| crystal | symmetry | method | bulk modulus B [GPa] |
|---|---|---|---|
| ordered Y2P0.5As0.5Bi | P2/m | PBEsol | 72 |
| ordered Ge0.5Si0.5O2 | P2/c | PET-OMAD-S (machine-learned potential) | 267 |
| Ag4CaP2 | R-3m | PET-OMat-S (machine-learned potential) | 69 |
| Ti2MoAl | P42/mmc | PBEsol | 154 |
| BaAu2SnS2Se2 | C2 | PET-OMAD-S (machine-learned potential) | 31 |
| Cr4NiGaS8 | F-43m | PET-OMat-S (machine-learned potential) | 82 |
| Ba2PdGa | R3m | PBEsol | 17 |
| Ag2ZnSiS4 | I-4 | PET-MAD-S 1.6 (machine-learned potential) | 63 |
| BeZn2S3 | Imm2 | PET-MAD-S 1.6 (machine-learned potential) | 81 |
| ZrAgAl | P-6m2 | BLYP | 96 |
| ordered Sr2Zn0.5Cd0.5PAs | Pm | MACE-MPA-0 (machine-learned potential) | 34 |
| Sc2Ru3In | Cmmm | PET-MAD-S 1.6 (machine-learned potential) | 148 |
| MgZrZn | P4/nmm | PBEsol | 70 |
| CdZnSnO4 | Imma | PBEsol | 139 |
| Cd2Zn4TeSSe4 | P1 | r2SCAN | 59 |
| AuAlS2 | P42/m | MACE-MPA-0+D3(BJ) (machine-learned potential) | 18 |
| TlInBr2Cl | P1 | PBEsol | 17 |
| CaZn3V2O8 | R-3m | PBEsol | 157 |
| Hf2NbIn | P4/mmm | MACE-MPA-0 (machine-learned potential) | 112 |
| CaBeZn2O4 | I-42m | PBEsol | 107 |
| Ta4AuC2As | P-6m2 | PET-OMat-S (machine-learned potential) | 206 |
| Ca4Cd | I4/m | HSE06 | 20 |
| La3YSb4 | Cmmm | HSE06 | 58 |
| InPS2Se2 | P1 | r2SCAN | 21 |